First-principles data

Formula; Space group; System; Functional; Electron effective mass [m_e]
C12H8N2O4; P-1, #2; -; PBEsol+D3(BJ); 0.99
SnHg3S4 (tin mercury sulfide); P-43m, #215; ε_biax = +2% in the (001) plane, all other strains zero; v2-sregTM; 0.32